* CsRb3Ir2Cl2Br10 (Pmm2): DFT-r2SCAN mean distance from Rb to its 12 nearest neighbours 3.693 Å
* ordered Cs0.5Rb0.5Cd4P2Bi (C2/m, monoclinic): DFT-PBEsol mean distance from Rb to its 12 nearest neighbours 3.705 Å, mean distance from Cs to its 12 nearest neighbours 3.725 Å